First-principles data

Task: estimate the DFT (r2SCAN) result for v_{Sn}^0 (site 2 of 2) in MgPbSn4Se6 (P2/m, monoclinic) (24-atom cell).
Answer: mean outward relaxation of the nearest neighbours around the defect 0.053 angstrom and largest atomic shift in the host crystal 0.224 angstrom

Q: What does BEEF-vdW give for C_{Se} (site 1 of 4) in 4Hc-TaSe2 (1 in 24)?
A: The electronic density of states near the Fermi level (within about 0.4 eV) is 0.602 states/eV per atom.

Task: estimate the HSE06+D3(BJ) result for a sheet of V2SnPt2Se10 (Cm) (2 layers) (remark: doubtful: this k-mesh is coarse for a metal).
Answer: ionisation energy 5.8 eV

Task: estimate the PBEsol+DMFT result for a vanadium dopant on a Ti site in Y2TiInN (P4/mmm, tetragonal) (25% V).
Answer: maximum long-time d-shell magnetic moment in the paramagnetic phase 2.278 μB and largest instantaneous d-electron local moment 2.710 μB

Q: What does HSEsol+SOC give for a (110)-oriented Ta5Ru surface (P4/mmm, tetragonal) (6.8 Å film)?
A: The electronic density of states near the Fermi level (within about 0.2 eV) is 0.941 states/eV per atom.

Q: What does hybrid DFT (HSE06) give for a (10-11)-oriented V2S3 surface (R-3c, rhombohedral) (4.6 Å film) (remark: doubtful)?
A: The EA is 4.9 eV.

Q: What does hybrid DFT (HSE06) give for Ge_{N} in ZnCN2 (C2, monoclinic) (1 in 16)?
A: The substitutional energy is 4.0 eV.

Q: What does hybrid DFT (HSE06) give for a neutral N vacancy (site 6 of 6) in ScAl2N3 (P3m1) (48-atom cell)?
A: The calculated energy separation between the highest filled and lowest empty states is 0.000 eV, the net μ_spin per cell is 1 μB and the highest spin magnetic moment among all atomic sites is 0.058 μB.

Task: estimate the PET-OMat-S (machine-learned potential) result for Va_{B}^0 (3-fold site) in VB3 (C2/m, monoclinic) (24-atom cell, V-rich).
Answer: formation enthalpy 1.4 eV

Task: estimate the DD-r2SCANH+SOC result for LaHCl2 (Cmcm, orthorhombic).
Answer: calculated band gap Eg 7.1 eV

Q: What does DFT (PBEsol) give for a neutral C interstitial in Hf2AsP (R3m) (52-atom cell)?
A: The electronic density of states near the Fermi level (within about 0.4 eV) is 0.217 states/eV per atom.

Q: What does r2SCAN+D3(BJ) give for Hf2VSnSe8 (P2/m, monoclinic) (remark: not the ground state; doubtful)?
A: The electronic density of states near the Fermi level (within about 0.4 eV) is 0.297 states/eV per atom.

Q: What does MACE-MPA-0+D3(BJ) (machine-learned potential) give for v_{O}^0 (next to 1 Cd and 3 Mg) in CdMg4ZnO6 (Cm, monoclinic) (36-atom cell, from the pure elements)?
A: The formation enthalpy is 5.2 eV.

Q: What does CAM-B3LYP give for C_{O} (6-fold site) in BaZrO3 (I4/mcm, tetragonal) (16.7% C)?
A: The net μ_spin per cell is 2 μB and the highest spin magnetic moment among all atomic sites is 0.762 μB.

Q: What does DFT (PBEsol) give for Rb2AgAuH6 (I4/mmm)?
A: The heat of formation is -0.2 eV per atom.

Q: What does DFT (LDA) give for Sc_{Ba} in BaTaSe3 (P63/mmc, hexagonal) (1 in 6) (remark: doubtful: it includes the strain energy of another functional's geometry)?
A: The substitutional energy is 2.5 eV.

Task: estimate the DFT (PBEsol) result for Ti_{Sr}^0 in tausonite (SrTiO3) (40-atom cell) (remark: doubtful: the cell's symmetry or starting geometry may have kept it from a lower structure).
Answer: net μ_spin per cell 1.992 μB and highest spin magnetic moment among all atomic sites 1.416 μB

Q: What does DFT (LDA) give for an atomically thin sheet of VTe2H (R3m, rhombohedral) (3 layers)?
A: The ionisation energy is 5.1 eV.

Task: estimate the DFT (PBEsol) result for CdHg2STe2 (Imm2, orthorhombic).
Answer: lowest zone-center optical phonon frequency (negative if imaginary) 15.02 cm-1

Q: What does rVV10 give for Ca_{Sb} (site 1 of 3) in delta-Sb2Te (1 in 24)?
A: The electronic density of states near the Fermi level (within about 0.4 eV) is 0.262 states/eV per atom.

Q: What does DFT (PBEsol) give for a (010)-oriented PtSeTe surface (P21/m, monoclinic) (3.9 Å film)?
A: The average distance from each atom to its closest neighbor is 2.452 angstrom, the distance between the top and bottom atomic planes of the slab is 1.829 angstrom and the shortest nearest-neighbor distance is 2.404 angstrom.

Q: What does hybrid DFT (HSE06) give for a neutral Cu interstitial in Sc2FeS4 (I41/amd) (28-atom cell)?
A: The electronic density of states near the Fermi level (within about 0.4 eV) is 0.003 states/eV per atom, the net μ_spin per cell is 15 μB and the highest spin magnetic moment among all atomic sites is 3.453 μB.

Q: What does DFT (PBEsol) give for As_{Cu}^0 (site 2 of 2) in ordered ZrCuGe0.5Si0.5As (P-4m2, tetragonal) (32-atom cell)?
A: The electronic density of states near the Fermi level (within about 0.4 eV) is 0.284 states/eV per atom.

Q: What does DFT (LDA) give for a (100)-oriented Hf2Ga5 surface (P4/mbm, tetragonal) (4.7 Å film)?
A: The E_vac − EF is 4.1 eV.